Calculated properties

With HSEsol, we obtain for a sheet of HfTe2 (remark: doubtful: so small a gap may close between the k-points) a calculated bandgap energy of 0.1 eV.